{"formula": "pristine Ru(0001)", "case": "surface Ru atom (bonded to H and 9 Ru; level with the adsorbate-free surface's top heavy atom; one of 3 alike) beside the adsorbed product of the step aniline → NHPh* + H* (aniline dissociates at a bond to H), θ = 0.99 nm⁻²", "xc": "r²SCAN+rVV10", "remark": "the product may have lower forms", "bond length Ru-H [Å]": 1.89, "shortest bond length Ru-Ru [Å]": 2.57, "longest bond length Ru-Ru [Å]": 2.72}